r²SCAN predicts that B2 CaPd has a vibrational free energy (50 K) of 21 meV/atom, a vibrational free energy (100 K) of 14 meV/atom, a vibrational free energy (200 K) of -13 meV/atom, a vibrational free energy (298 K) of -52 meV/atom, a vibrational free energy (600 K) of -214 meV/atom and a vibrational free energy (1000 K) of -490 meV/atom.
r²SCAN+rVV10 predicts that MgSeO₃·6H₂O [#146] has a vibrational free energy (50 K) of 197 meV/atom, a vibrational free energy (100 K) of 195 meV/atom, a vibrational free energy (200 K) of 189 meV/atom, a vibrational free energy (298 K) of 178 meV/atom, a vibrational free energy (600 K) of 121 meV/atom and a vibrational free energy (1000 K) of 5 meV/atom.
r²SCAN predicts that tetragonal KN3 [I4/mcm] has a vibrational free energy (50 K) of 91 meV/atom, a vibrational free energy (100 K) of 88 meV/atom, a vibrational free energy (200 K) of 73 meV/atom, a vibrational free energy (298 K) of 50 meV/atom, a vibrational free energy (600 K) of -54 meV/atom and a vibrational free energy (1000 K) of -243 meV/atom.
r²SCAN predicts that the silver copper scandium fluoride AgCuScF₆ [#15] has a vibrational free energy (50 K) of 45 meV/atom, a vibrational free energy (100 K) of 41 meV/atom, a vibrational free energy (200 K) of 25 meV/atom, a vibrational free energy (298 K) of 0.0 meV/atom, a vibrational free energy (600 K) of -118 meV/atom and a vibrational free energy (1000 K) of -332 meV/atom.
r²SCAN+U gives orthorhombic lutetium chromite a vibrational free energy (50 K) of 68 meV/atom, a vibrational free energy (100 K) of 67 meV/atom, a vibrational free energy (200 K) of 58 meV/atom, a vibrational free energy (298 K) of 43 meV/atom, a vibrational free energy (600 K) of -40 meV/atom and a vibrational free energy (1000 K) of -205 meV/atom.
r²SCAN+rVV10 predicts that chalcopyrite lithium indium ditelluride [#122] has a vibrational free energy (50 K) of 27 meV/atom, a vibrational free energy (100 K) of 20 meV/atom, a vibrational free energy (200 K) of -6 meV/atom, a vibrational free energy (298 K) of -43 meV/atom, a vibrational free energy (600 K) of -198 meV/atom and a vibrational free energy (1000 K) of -464 meV/atom.
r²SCAN predicts that the Y-Ni-Pb compound YNiPb [#62] has a vibrational free energy (50 K) of 21 meV/atom, a vibrational free energy (100 K) of 15 meV/atom, a vibrational free energy (200 K) of -11 meV/atom, a vibrational free energy (298 K) of -48 meV/atom, a vibrational free energy (600 K) of -207 meV/atom and a vibrational free energy (1000 K) of -478 meV/atom.
r²SCAN predicts that molybdenum diphosphide [#36] has a vibrational free energy (50 K) of 56 meV/atom, a vibrational free energy (100 K) of 55 meV/atom, a vibrational free energy (200 K) of 47 meV/atom, a vibrational free energy (298 K) of 31 meV/atom, a vibrational free energy (600 K) of -57 meV/atom and a vibrational free energy (1000 K) of -230 meV/atom.
r²SCAN+U+rVV10 gives CsMn4Cl9 [I41/a] a vibrational free energy (50 K) of 28 meV/atom, a vibrational free energy (100 K) of 23 meV/atom, a vibrational free energy (200 K) of 1 meV/atom, a vibrational free energy (298 K) of -33 meV/atom, a vibrational free energy (600 K) of -177 meV/atom and a vibrational free energy (1000 K) of -429 meV/atom.
r²SCAN gives Ag4 O4 S1 Te1 [#198] a vibrational free energy (50 K) of 54 meV/atom, a vibrational free energy (100 K) of 48 meV/atom, a vibrational free energy (200 K) of 27 meV/atom, a vibrational free energy (298 K) of -4 meV/atom, a vibrational free energy (600 K) of -137 meV/atom and a vibrational free energy (1000 K) of -367 meV/atom.
r²SCAN gives Ag2 Ba1 F2 Sr1 Te2 [#99] a vibrational free energy (50 K) of 21 meV/atom, a vibrational free energy (100 K) of 14 meV/atom, a vibrational free energy (200 K) of -14 meV/atom, a vibrational free energy (298 K) of -54 meV/atom, a vibrational free energy (600 K) of -219 meV/atom and a vibrational free energy (1000 K) of -497 meV/atom.
r²SCAN+rVV10 gives gallium(II) selenide [#12] a vibrational free energy (50 K) of 29 meV/atom, a vibrational free energy (100 K) of 25 meV/atom, a vibrational free energy (200 K) of 4 meV/atom, a vibrational free energy (298 K) of -28 meV/atom, a vibrational free energy (600 K) of -168 meV/atom and a vibrational free energy (1000 K) of -413 meV/atom.
r²SCAN+rVV10 predicts that In2Se3 [Cc] has a vibrational free energy (50 K) of 23 meV/atom, a vibrational free energy (100 K) of 17 meV/atom, a vibrational free energy (200 K) of -10 meV/atom, a vibrational free energy (298 K) of -47 meV/atom, a vibrational free energy (600 K) of -206 meV/atom and a vibrational free energy (1000 K) of -477 meV/atom.
r²SCAN+rVV10 gives ordered Mg₀.₂₅Hg₀.₇₅Se [#215] a vibrational free energy (50 K) of 20 meV/atom, a vibrational free energy (100 K) of 11 meV/atom, a vibrational free energy (200 K) of -21 meV/atom, a vibrational free energy (298 K) of -64 meV/atom, a vibrational free energy (600 K) of -239 meV/atom and a vibrational free energy (1000 K) of -532 meV/atom.
r²SCAN predicts that YCu2Si2 [I4/mmm] has a vibrational free energy (50 K) of 40 meV/atom, a vibrational free energy (100 K) of 38 meV/atom, a vibrational free energy (200 K) of 24 meV/atom, a vibrational free energy (298 K) of -1 meV/atom, a vibrational free energy (600 K) of -116 meV/atom and a vibrational free energy (1000 K) of -328 meV/atom.
r²SCAN+U predicts that betaI-lithium cobalt orthosilicate has a vibrational free energy (50 K) of 84 meV/atom, a vibrational free energy (100 K) of 83 meV/atom, a vibrational free energy (200 K) of 77 meV/atom, a vibrational free energy (298 K) of 65 meV/atom, a vibrational free energy (600 K) of -4 meV/atom and a vibrational free energy (1000 K) of -149 meV/atom.
r²SCAN predicts that MgMnVS4 [Imm2] has a vibrational free energy (50 K) of 42 meV/atom, a vibrational free energy (100 K) of 40 meV/atom, a vibrational free energy (200 K) of 26 meV/atom, a vibrational free energy (298 K) of 3 meV/atom, a vibrational free energy (600 K) of -108 meV/atom and a vibrational free energy (1000 K) of -315 meV/atom.
r²SCAN+U predicts that the silver nickel fluoride AgNiF₃ [#62] has a vibrational free energy (50 K) of 41 meV/atom, a vibrational free energy (100 K) of 38 meV/atom, a vibrational free energy (200 K) of 22 meV/atom, a vibrational free energy (298 K) of -4 meV/atom, a vibrational free energy (600 K) of -124 meV/atom and a vibrational free energy (1000 K) of -341 meV/atom.
r²SCAN+U predicts that F5 O2 V3 [#71] has a vibrational free energy (50 K) of 64 meV/atom, a vibrational free energy (100 K) of 62 meV/atom, a vibrational free energy (200 K) of 54 meV/atom, a vibrational free energy (298 K) of 38 meV/atom, a vibrational free energy (600 K) of -49 meV/atom and a vibrational free energy (1000 K) of -219 meV/atom.
r²SCAN+rVV10 predicts that CsAgBr2 [Cmcm] has a vibrational free energy (50 K) of 11 meV/atom, a vibrational free energy (100 K) of 0.0 meV/atom, a vibrational free energy (200 K) of -38 meV/atom, a vibrational free energy (298 K) of -88 meV/atom, a vibrational free energy (600 K) of -286 meV/atom and a vibrational free energy (1000 K) of -609 meV/atom.
r²SCAN+rVV10 gives MoO2Cl2·H2O [Pmn21] a vibrational free energy (50 K) of 119 meV/atom, a vibrational free energy (100 K) of 116 meV/atom, a vibrational free energy (200 K) of 104 meV/atom, a vibrational free energy (298 K) of 84 meV/atom, a vibrational free energy (600 K) of -10 meV/atom and a vibrational free energy (1000 K) of -185 meV/atom.
r²SCAN+U predicts that the zinc nickel aluminum oxide ZnNiAlO₄ [#15] has a vibrational free energy (50 K) of 78 meV/atom, a vibrational free energy (100 K) of 77 meV/atom, a vibrational free energy (200 K) of 71 meV/atom, a vibrational free energy (298 K) of 59 meV/atom, a vibrational free energy (600 K) of -10 meV/atom and a vibrational free energy (1000 K) of -158 meV/atom.
r²SCAN predicts that ZnNbF6 [P312] has a vibrational free energy (50 K) of 50 meV/atom, a vibrational free energy (100 K) of 47 meV/atom, a vibrational free energy (200 K) of 34 meV/atom, a vibrational free energy (298 K) of 12 meV/atom, a vibrational free energy (600 K) of -96 meV/atom and a vibrational free energy (1000 K) of -295 meV/atom.
r²SCAN+rVV10 predicts that BaSe3 [P-421m] has a vibrational free energy (50 K) of 21 meV/atom, a vibrational free energy (100 K) of 14 meV/atom, a vibrational free energy (200 K) of -14 meV/atom, a vibrational free energy (298 K) of -53 meV/atom, a vibrational free energy (600 K) of -218 meV/atom and a vibrational free energy (1000 K) of -495 meV/atom.
r²SCAN gives Mg1 S1 Se1 Zn1 [#156] a vibrational free energy (50 K) of 36 meV/atom, a vibrational free energy (100 K) of 33 meV/atom, a vibrational free energy (200 K) of 15 meV/atom, a vibrational free energy (298 K) of -12 meV/atom, a vibrational free energy (600 K) of -139 meV/atom and a vibrational free energy (1000 K) of -365 meV/atom.
r²SCAN predicts that Ag2In2SiS6 [Cc] has a vibrational free energy (50 K) of 37 meV/atom, a vibrational free energy (100 K) of 32 meV/atom, a vibrational free energy (200 K) of 11 meV/atom, a vibrational free energy (298 K) of -20 meV/atom, a vibrational free energy (600 K) of -155 meV/atom and a vibrational free energy (1000 K) of -393 meV/atom.
r²SCAN predicts that H12 K2 N6 Zr1 [#167] has a vibrational free energy (50 K) of 200 meV/atom, a vibrational free energy (100 K) of 198 meV/atom, a vibrational free energy (200 K) of 190 meV/atom, a vibrational free energy (298 K) of 176 meV/atom, a vibrational free energy (600 K) of 110 meV/atom and a vibrational free energy (1000 K) of -19 meV/atom.
r²SCAN predicts that B5 F3 O7 Sn1 [#36] has a vibrational free energy (50 K) of 112 meV/atom, a vibrational free energy (100 K) of 111 meV/atom, a vibrational free energy (200 K) of 103 meV/atom, a vibrational free energy (298 K) of 90 meV/atom, a vibrational free energy (600 K) of 24 meV/atom and a vibrational free energy (1000 K) of -112 meV/atom.
r²SCAN+rVV10 gives 2H-molybdenum(IV) selenide a vibrational free energy (50 K) of 38 meV/atom, a vibrational free energy (100 K) of 35 meV/atom, a vibrational free energy (200 K) of 20 meV/atom, a vibrational free energy (298 K) of -5 meV/atom, a vibrational free energy (600 K) of -123 meV/atom and a vibrational free energy (1000 K) of -340 meV/atom.
r²SCAN predicts that elemental silicon-III has a vibrational free energy (50 K) of 58 meV/atom, a vibrational free energy (100 K) of 57 meV/atom, a vibrational free energy (200 K) of 48 meV/atom, a vibrational free energy (298 K) of 31 meV/atom, a vibrational free energy (600 K) of -59 meV/atom and a vibrational free energy (1000 K) of -234 meV/atom.
r²SCAN predicts that Ca4MgAu [F-43m] has a vibrational free energy (50 K) of 21 meV/atom, a vibrational free energy (100 K) of 15 meV/atom, a vibrational free energy (200 K) of -12 meV/atom, a vibrational free energy (298 K) of -49 meV/atom, a vibrational free energy (600 K) of -210 meV/atom and a vibrational free energy (1000 K) of -483 meV/atom.
r²SCAN gives the yttrium manganese silicide YMnSi [#129] a vibrational free energy (50 K) of 37 meV/atom, a vibrational free energy (100 K) of 34 meV/atom, a vibrational free energy (200 K) of 20 meV/atom, a vibrational free energy (298 K) of -5 meV/atom, a vibrational free energy (600 K) of -125 meV/atom and a vibrational free energy (1000 K) of -341 meV/atom.